Simulation summary

| crystal | space group | system | method | remark | result |
|---|---|---|---|---|---|
| Sc4Ir7Co | C2/m | +2.4% uniaxial strain along [001] | r2SCAN | doubtful: it includes the strain energy of another functional's geometry | strain energy per atom 4.385 meV atom⁻¹ |
| CoNiSi4 | R-3m, No. 166 | uniaxial [0001] strain of +4.5%, laterally clamped | MACE-MPA-0 (machine-learned potential) | - | strain energy per atom 21.23 meV atom⁻¹; uniaxial stress (tension positive) 10.49 GPa |
| HfTi4Se10 | P-3m1, No. 164 | (0001) biaxial strain, ε = -1.6% | PBE+D3(BJ) | - | strain energy per atom 5.328 meV atom⁻¹; mean in-plane stress σ∥ (positive = tensile) -2.211 GPa |
| Mg2GaAl3O8 | Cm, No. 8 | uniaxial [010] strain of +2.4%, laterally clamped | MACE-MPA-0+D3(BJ) (machine-learned potential) | - | strain energy per atom 4.810 meV atom⁻¹; uniaxial stress (tension positive) 6.153 GPa |
| matlockite-type BaFBr | P4/nmm | +1.2% uniaxial strain along [110] | PBEsol | - | strain energy per atom 0.479 meV atom⁻¹; uniaxial stress (tension positive) 0.604 GPa |
| Fe2Co3Pt3 | P-4m2, No. 115 | sheared by +4.5% between the [001] and [100] axes | EAM (force field) | - | strain energy per atom 6.961 meV atom⁻¹; stress in shear 4.031 GPa |
| tetragonal WO3 | P4/nmm, No. 129 | +1% [110] uniaxial strain | PBEsol | - | strain energy per atom 2.106 meV atom⁻¹; uniaxial stress (tension positive) 5.107 GPa |
| BaAlGe | P-6m2, No. 187 | (0001) biaxial strain, ε∥ = +2.25%, ε⊥ = 0 | PET-OMAD-S (machine-learned potential) | - | strain energy per atom 10.74 meV atom⁻¹; mean in-plane stress σ∥ (positive = tensile) 2.568 GPa |